Simulation summary

TcNi2B2 [C2/m], (112) surface, no spin by r²SCAN → E_surf 2.24 J/m2
LiCaAs [P4/nmm], (001) surface by r²SCAN → E_surf 0.62 J/m2
Hf3Zn11(012) slab [Immm] by r²SCAN → E_surf 1.54 J/m2
norbergite-type Fe3BO6(010) slab by r²SCAN+U → E_surf 1.38 J/m2